Calculated properties

LAK predicts that CaTiF6(100) surface in C2/m (12.3 Å thick film) has a VBM depth below vacuum of 9.75 eV. DFT (r2SCAN) predicts that a neutral carbon-site vacancy (v(C)) (site 2 of 6) in Hf2Ta3VC6 in P3m1 (calculated in a cell of 48 atoms) has an average nearest-neighbor outward relaxation at the defect site of 0.057 Å and a maximum atomic displacement in the host lattice of 0.072 Å. DFT (r2SCAN) gives Pd2Au3CuSn6 in C2/m an average volume per atom of 21.1 Å³/atom. OFR2 predicts that Fe4Co8In3Ga in Pm-3m (remark: doubtful: it includes the strain energy of another functional's geometry) has a formation energy per atom of -0.04 eV atom⁻¹. hybrid DFT (HSE06) gives GeSi4C4Sn in I-4 a calculated maximum bandgap in the neighbourhood of the Fermi energy of 1.709 eV and a calculated HOMO-LUMO energy gap ΔE_HL of 1.709 eV. DFT (LDA) predicts that Sr2Au2Bi in P4/mbm has a near-Fermi-level density of states (DOS, window half-width ≈ 0.4 eV) of 0.498 states/eV per atom. DFT (r2SCAN) predicts that a gallium substitutional on germanium (GaGe) in Zn2SnGeN4 in I-4 (on 1 of 5 sublattice sites) has an a of 4.652 Å, a cell parameter along the c axis of 9.193 Å, a ⟨d_NN⟩ (dopant site, 4-fold coordination) of 1.944 Å and a change in average atomic volume of 0.205 %. r2SCAN+rVV10 gives a neutral iron-site vacancy (VFe) in Ca2FeIrO6 in C2/m (calculated in a cell of 40 atoms) (remark: not the ground state) a near-Fermi-level density of states (DOS, window half-width ≈ 0.4 eV) of 0.230 states/eV per atom, a degree of spin polarisation around E_F of 12.10 %, a net magnetic moment of the simulation cell (spin only) of 25.78 μB and a maximum site-projected spin moment of 3.982 μB.